{"formula": "clean Mo(110)", "case": "bis(acetylacetonato)dioxomolybdenum adsorbed on a full inhibitor layer of (dimethylamino)trimethylsilane (bound by SiMe3(NMe2) → SiC5H14N* + ½ H2; 2.0 per nm²), in-plane cell area 1.54 nm²", "xc": "r2SCAN+rVV10", "remark": "the inhibitors move aside, over an unknown barrier", "shortest distance from the molecule's O to the surface's Mo [Å]": 2.06, "height of the precursor's Mo above the undisturbed layer's top heavy atom [Å]": -2.1, "net Bader charge of the adsorbed molecule [e]": -2.18}